Computed values

PET-OMAD-S (machine-learned potential) gives Sb2As2Te3 in Pm (remark: doubtful: it includes the strain energy of another functional's geometry) an enthalpy of mixing ΔH_mix from the R-3m end members Sb4Te3 and As4Te3 of 4.979 meV per atom.

r2SCAN+D3(BJ) predicts that As3SbTe3 in Cm (remark: doubtful: it includes the strain energy of another functional's geometry) has an enthalpy of mixing ΔH_mix from the R-3m end members Sb4Te3 and As4Te3 of 0.818 meV per atom.